Calculations on the WGeSi (110) surface [Cmcm, No. 63] (12.1 Å thick) with PBE yield a mean nearest-neighbour distance of 2.560 Å, a slab thickness between the outermost nuclei of 11.82 Å and a minimum distance between any two atoms of 2.434 Å.

Calculations on a (0001) film of AgCu3O2 (film thickness ~12 Å, plane indexed on the ordered lattice, Se replacing the outermost O atoms) with PBE yield a mean nearest-neighbour distance of 1.973 Å and a first-neighbor distance from a substitutional site to the film's host atoms of 2.270 Å.

With PBEsol, we obtain for the CuGaO2 (100) surface [Pna21, No. 33] (8.0 Å thick) a mean nearest-neighbour distance of 1.848 Å, a slab thickness between the outermost nuclei of 6.307 Å and a minimum distance between any two atoms of 1.790 Å.

With PBE, we obtain for the Ni2GeSi (001) surface [P21, No. 4] (4.7 Å thick) a mean nearest-neighbour distance of 2.356 Å, a slab thickness between the outermost nuclei of 3.303 Å and a minimum distance between any two atoms of 2.289 Å.